r²SCAN molecular dynamics gives a recoiling N atom in BN (space group F-43m) (bonded to 4 B, 184-atom cell at 0 K, kicked along [-0.08 -1 -0.75], 33° from pointing at a bonded neighbour, on a line that passes 0.4 Å from the N atom 2.5 Å ahead) (remark: not checked against measurements; from the kinematics of one head-on collision with a free atom) a minimum H ion energy to give the threshold recoil (for any lasting damage) of 124 eV, a minimum He ion energy to give the threshold recoil (for any lasting damage) of 45.0 eV, a minimum B ion energy to give the threshold recoil (for any lasting damage) of 31.6 eV, a minimum F ion energy to give the threshold recoil (for any lasting damage) of 31.8 eV, a minimum Ar ion energy to give the threshold recoil (for any lasting damage) of 40.5 eV and a minimum As ion energy to give the threshold recoil (for any lasting damage) of 58.6 eV.